DFT results

According to DFT (r2SCAN), monoclinic TiNi(001) (13.9 Å film) has a mean nearest-neighbour distance of 2.509 Å, a slab thickness d between the centres of the outermost atoms of 11.86 Å and a min. internuclear distance of 2.502 Å. At the DFT (r2SCAN) level, the (100) surface of Rh4CoNi5 (space group C2/m) (12.8 Å film) shows a mean nearest-neighbour distance of 2.489 Å, a slab thickness d between the centres of the outermost atoms of 11.43 Å and a min. internuclear distance of 2.387 Å. At the DFT (r2SCAN) level, rhombohedral GaZr2C(11-20) (space group No. 166) (6.6 Å film) shows a mean nearest-neighbour distance of 2.346 Å, a slab thickness d between the centres of the outermost atoms of 4.926 Å and a min. internuclear distance of 2.169 Å. At the DFT (r2SCAN) level, tetragonal Pd4Ti(110) (space group No. 87) (4.4 Å film) shows a mean nearest-neighbour distance of 2.661 Å, a slab thickness d between the centres of the outermost atoms of 3.271 Å and a min. internuclear distance of 2.648 Å. At the hybrid DFT (HSE06) level, rhombohedral calcium hafnium oxide(11-20) (space group No. 148) (5.5 Å film) shows a mean nearest-neighbour distance of 2.039 Å, a slab thickness d between the centres of the outermost atoms of 4.629 Å and a min. internuclear distance of 1.961 Å. According to hybrid DFT (HSE06), rhombohedral Cd3Mg2S4Se(11-20) (space group No. 160) (8.2 Å film) has a mean nearest-neighbour distance of 2.450 Å, a slab thickness d between the centres of the outermost atoms of 7.001 Å and a min. internuclear distance of 2.375 Å. At the DFT (PBEsol) level, the (001) surface of Fe2Al (space group I41/amd) (16.7 Å film) shows a mean nearest-neighbour distance of 2.496 Å, a slab thickness d between the centres of the outermost atoms of 14.78 Å and a min. internuclear distance of 2.444 Å. At the DFT (r2SCAN) level, the (110) surface of Heusler NbNi2Ga (space group Fm-3m) (8.4 Å film) shows a mean nearest-neighbour distance of 2.473 Å, a slab thickness d between the centres of the outermost atoms of 6.460 Å and a min. internuclear distance of 2.455 Å. According to DFT (r2SCAN), the (100) surface of AuAl (space group Pnma) (12.4 Å film) has a mean nearest-neighbour distance of 2.557 Å, a slab thickness d between the centres of the outermost atoms of 11.15 Å and a min. internuclear distance of 2.518 Å. At the hybrid DFT (HSE06) level, monoclinic Cd3MgS2Te2(010) (space group No. 8) (6.5 Å film) shows a mean nearest-neighbour distance of 2.548 Å, a slab thickness d between the centres of the outermost atoms of 5.016 Å and a min. internuclear distance of 2.379 Å. According to hybrid DFT (HSE06), monoclinic Pb4AsI5(100) (space group No. 12) (9.6 Å film) has a mean nearest-neighbour distance of 3.116 Å, a slab thickness d between the centres of the outermost atoms of 6.465 Å and a min. internuclear distance of 2.897 Å. According to DFT (r2SCAN), hexagonal CuPdBa2P2(11-20) (space group No. 187) (8.3 Å film) has a mean nearest-neighbour distance of 2.577 Å, a slab thickness d between the centres of the outermost atoms of 6.583 Å and a min. internuclear distance of 2.241 Å. At the DFT (r2SCAN) level, monoclinic Ni2Pt(100) (space group No. 12) (11.6 Å film) shows a mean nearest-neighbour distance of 2.512 Å, a slab thickness d between the centres of the outermost atoms of 10.20 Å and a min. internuclear distance of 2.455 Å. At the hybrid DFT (HSE06) level, trigonal Ga2In2P3As(11-20) (space group No. 156) (8.0 Å film) shows a mean nearest-neighbour distance of 2.418 Å, a slab thickness d between the centres of the outermost atoms of 6.997 Å and a min. internuclear distance of 2.293 Å. According to DFT (r2SCAN), the (110) surface of Ta8Nb3 (space group C2/m) (13.3 Å film) has a mean nearest-neighbour distance of 2.763 Å, a slab thickness d between the centres of the outermost atoms of 12.33 Å and a min. internuclear distance of 2.618 Å. At the DFT (r2SCAN) level, monoclinic Ti2TaSi3(100) (space group No. 10) (8.4 Å film) shows a mean nearest-neighbour distance of 2.562 Å, a slab thickness d between the centres of the outermost atoms of 7.360 Å and a min. internuclear distance of 2.528 Å. At the DFT (PBEsol) level, a (110) film of MnFe3PtPd (about 8 Å thick (on the ordered crystal's own axes), with Ni for the outermost Mn) shows a mean nearest-neighbour distance of 2.508 Å, a height difference Δz between the highest and lowest atoms of 6.509 Å and a substituent–host nearest-neighbor distance in the film of 2.474 Å. According to DFT (r2SCAN), trigonal Co3Ru(10-10) (space group No. 164) (4.4 Å film) has a mean nearest-neighbour distance of 2.421 Å, a slab thickness d between the centres of the outermost atoms of 2.946 Å and a min. internuclear distance of 2.376 Å. According to DFT (r2SCAN), tetragonal CrNa2KO4(100) (space group No. 121) (8.6 Å film) has a mean nearest-neighbour distance of 1.956 Å, a slab thickness d between the centres of the outermost atoms of 7.629 Å and a min. internuclear distance of 1.665 Å. At the DFT (r2SCAN) level, rhombohedral MoTa7(11-20) (space group No. 166) (11.5 Å film) shows a mean nearest-neighbour distance of 2.746 Å, a slab thickness d between the centres of the outermost atoms of 9.149 Å and a min. internuclear distance of 2.702 Å. At the DFT (r2SCAN) level, the (010) surface of WRhPt3Ni (space group Cmcm) (14.0 Å film) shows a mean nearest-neighbour distance of 2.630 Å, a slab thickness d between the centres of the outermost atoms of 12.60 Å and a min. internuclear distance of 2.499 Å.